Computed values

crystal & space group & case & functional & remark & result \\
\hline
MgCuPCl & Pmm2 & +1.5% uniaxial strain along [100] & SevenNet-0 (machine-learned potential) & - & energy relative to the unstrained cell 0.300 meV/atom; uniaxial stress, positive in tension 0.280 GPa \\
Mg$_3$Cd$_3$Zn$_2$O$_8$ & Pmm2 & -1.5% (001) biaxial strain & MACE-MPA-0 (machine-learned potential) & - & energy relative to the unstrained cell 3.796 meV/atom; mean in-plane stress, positive in tension -3.630 GPa \\
anatase TiO$_2$ & - & +2% (001) biaxial strain, out-of-plane dimension fixed & PBEsol+D3(BJ) & - & energy relative to the unstrained cell 13.92 meV/atom; mean in-plane stress, positive in tension 9.494 GPa \\
IrNiCu$_4$Ga$_4$ & P4mm & -1.5% uniaxial strain parallel to [001] & SevenNet-l3i5 (machine-learned potential) & - & energy relative to the unstrained cell 0.758 meV/atom; uniaxial stress, positive in tension -1.276 GPa \\
Mg2TiGeO6 & R3 & -3% biaxial strain in the (0001) plane, other dimensions held & rigid-ion Morse (force field) & - & energy relative to the unstrained cell 30.18 meV/atom; mean in-plane stress, positive in tension -16.81 GPa \\
In$_2$YAl$_3$N$_6$ & Cm & +0.5% (001) biaxial strain & PET-OMat-S (machine-learned potential) & - & energy relative to the unstrained cell 0.537 meV/atom; mean in-plane stress, positive in tension 1.268 GPa \\
Si2N2O & Cmc21 & -4.5% biaxial strain in the (010) plane & PET-OMat-S (machine-learned potential) & - & energy relative to the unstrained cell 48.39 meV/atom; mean in-plane stress, positive in tension -14.08 GPa \\
CsGaRe2O6 & P4/mmm & +3.38% shear strain between [100] and [001] & MACE-MPA-0 (machine-learned potential) & - & energy relative to the unstrained cell 2.285 meV/atom; shear stress 1.560 GPa \\
In$_5$PAs$_4$ & Cm & -4.5% (001) biaxial strain & GFN1-xTB (tight binding) & - & energy relative to the unstrained cell 22.30 meV/atom; mean in-plane stress, positive in tension -2.843 GPa \\
brunogeierite (GeFe$_2$O$_4$) & - & -0.8% uniaxial strain parallel to [111] & CHGNet 0.3.0 (machine-learned potential) & - & energy relative to the unstrained cell 0.250 meV/atom; uniaxial stress, positive in tension -0.840 GPa \\
VNbS$_4$ & - & 2D slab, uniaxial strain of +1% parallel to the shortest primitive vector & DFT-LDA & doubtful & energy relative to the unstrained cell 0.982 meV/atom; uniaxial stress, positive in tension 0.965 N/m \\
HfTi$_3$O$_8$ & Cm & -2.25% (001) biaxial strain & PET-OMAD-S (machine-learned potential) & - & energy relative to the unstrained cell 11.93 meV/atom; mean in-plane stress, positive in tension -6.493 GPa \\